Computed values

polar orthorhombic (Pca21) HfO$_{2}$ with Y on 6.25% of the cation sites and compensating vacancies on 1.56% of the O sites, Hf$_{30}$Y$_{2}$O$_{63}$ SQS (one configuration), (001) film strained biaxially by -2%, collective polarization reversal with role reversal of polar and spacer layers by HSE06 on r2SCAN+rVV10 geometries => calculated energy band gap (at the transition state) 5.34 eV
MgO (space group Fm$\bar{3}$m), Zr at the Mg position, charge state +1, 1 unpaired electron, free-carrier scattering neglected, defect concentration 1 × 10²⁰ cm⁻³ by PBEsol (partly with r2SCAN force constants) + T-matrix and Boltzmann transport (remark: the same calculation in r2SCAN missed its lab check on dopants that give free carriers; the defect's scattering is probably a little low; leaves out scattering by the defect's spin or reorientation; sensitive to a small gap between the defect's levels) => lattice thermal conductivity (LTC) at T = 200 K 54.7 W/(m K), lattice thermal conductivity (LTC) at T = 400 K 29.8 W/(m K), lattice thermal conductivity (LTC) at T = 600 K 20.0 W/(m K)
reaction Ir(acac)3* → Ir(CH$_{3}$C(O)CC(CH$_{3}$)O)(acac)2* + H* on Ir(111) precovered with 23.0 B per nm², 1.61 nm² cell, acac: acetylacetonate by harmonic transition-state theory on optB88-vdW//rev-vdW-DF2 (remark: the same calculation in rev-vdW-DF2 missed its lab check on clean surfaces' barriers; the layer has a lower arrangement that the search missed; the barrier may be too high, as the path starts above the reactants' lowest state; the search may have missed a lower arrangement of the layer; may be too fast, as any rise to the separated fragments isn't counted) => lg(k$_{fwd}$/s⁻¹) at 200 °C -3.7, lg(k$_{fwd}$/s⁻¹) at 300 °C -1.0, lg(k$_{fwd}$/s⁻¹) at 400 °C 0.9, log10 γ at 300 °C, γ = reaction probability per gas-surface collision -2.8
GaEt3 adsorbed on hydroxylated monoclinic HfO2(001), with 7.6 bridging OH per nm², associative (non-dissociative) adsorption at 0.95 nm⁻² by HSE06-D3//r2SCAN+rVV10 (remark: not checked against measurements) => adsorption energy, negative when adsorption is favourable -1.50 eV
bulk CdF2 (space group Fm-3m), etch reaction CdF2(s) + 2 HCOOH(g) → Cd(HCOO)2(g) + 2 HF(g) by r2SCAN+rVV10 => overall ΔE per removed atom 2.45 eV
polar orthorhombic (Pca21) HfO2 with Sr on 6.25% of the cation sites and compensating vacancies on 3.12% of the O sites, clamped to the polar phase's (111) plane at +2% biaxial strain, in its own lowest orientation, one quasi-random Hf30Sr2O62 cell by r2SCAN+rVV10 (remark: not checked against measurements; the polar phase is strongly distorted; the best-oriented polar phase is strongly distorted) => energy relative to the polar orthorhombic Pca2_1 film 0.0 meV per formula unit
wurtzite AlN (space group P63mc), Sc on Al's site next to a vacancy of N, charge -1, spin 1, about Cs symmetry, nucleus: Al with 3 N at 1.91 to 1.93 Å, 2.82 Å from the atom with the most spin by r2SCAN on HSE06 geometries (remark: the isotropic part lacks core polarization) => ²⁷Al isotropic hyperfine coupling constant 127 MHz, ²⁷Al anisotropic hyperfine constant b (A∥ = a + 2b) 9.22 MHz
bilayer of GaSe-type GaInSe2 (Se-In-Ga-Se from the bottom) on SnSe2 sliding from AbC AbbA to AbC BccB stacking, stacking listed bottom to top, anions in uppercase, layers strained to a common in-plane lattice constant by r2SCAN+rVV10 (remark: not checked against measurements) => cell parameter a 3.844 angstrom, in-plane strain ε$_{xx}$ = ε$_{yy}$ of the SnSe$_{2}$ layer 0.74 %, biaxial strain of the GaSe-type GaInSe2 (Se-In-Ga-Se from the bottom) layer -0.74 %, magnitude of the electrostatic potential step across a lone GaSe-type GaInSe2 layer on this lattice 0.282 V, change in the vacuum-to-vacuum electric potential difference, top minus bottom -1.9 mV, switchable vertical polarization in 2D (half the absolute difference in areal dipole density between the two states) 0.008 pC/m